DFT results

formula  symmetry  method  average nearest-neighbor distance at the 2-coordinate Te site [Å]
monoclinic ZnNaRbTe2  No. 15  HSE  2.709
monoclinic C16H12Te2  No. 4  HSE06+D3  2.074